First-principles data

Crystal	Symmetry	Case	Theory	Remark	γ_surf [J/m2]
(10-10)-oriented ZrNiGe surface	No. 186	t_film = 3.5 Å	HSE06 hybrid DFT	doubtful: it includes the strain energy of another functional's geometry	2.23
(111)-oriented Rb₂MnI₆ surface	No. 225	t_film = 19.2 Å	PET-OMat-S (machine-learned potential)	-	0.03
(100)-oriented MnFe₂Ni₃ surface	No. 12	t_film = 11.1 Å	MEAM (force field)	-	2.08
(001)-oriented UTcC₂ surface	No. 62	t_film = 16.4 Å	rVV10+SOC	doubtful: it includes the strain energy of another functional's geometry	2.87
(100)-oriented Cu₈Se surface	No. 139	t_film = 7.8 Å	PET-MAD-S 1.6 (machine-learned potential)	-	1.12
(10-10)-oriented CoMoAs₂ surface	No. 194	t_film = 11.8 Å	r2SCAN+rVV10	doubtful: it includes the strain energy of another functional's geometry	1.99
(100)-oriented ZrTa₂C surface	No. 65	t_film = 4.8 Å	HSE06 hybrid DFT	doubtful: it includes the strain energy of another functional's geometry	2.33
(100)-oriented ScCoBN surface	No. 129	t_film = 8.2 Å	PET-OMat-S (machine-learned potential)	-	2.09
(010)-oriented FeGeOS surface	No. 19	t_film = 7.2 Å	HSE06 hybrid DFT	doubtful: it includes the strain energy of another functional's geometry	0.14
(110)-oriented MgCu₂In surface	No. 225	t_film = 11.1 Å	r2SCAN meta-GGA	-	0.96
(100)-oriented calcium hafnium sulfide surface	No. 62	t_film = 7.0 Å	DFT (PBEsol)	-	0.71
(100)-oriented Ta₄CoSi surface	No. 97	t_film = 9.2 Å	HSE06 hybrid DFT	doubtful: it includes the strain energy of another functional's geometry	3.31
(101)-oriented tristrontium aluminate surface	No. 139	t_film = 3.7 Å	rigid-ion Morse (force field)	-	1.02
(100)-oriented MgLa₂Y surface	No. 12	t_film = 10.5 Å	HISS	doubtful: it includes the strain energy of another functional's geometry	0.82
(11-20)-oriented BaCaIrGa surface	No. 160	t_film = 8.6 Å	DFT (PBEsol)	-	0.69
(001)-oriented ScPtAl surface	No. 62	t_film = 7.5 Å	HSE12s+SOC	doubtful: it includes the strain energy of another functional's geometry	1.77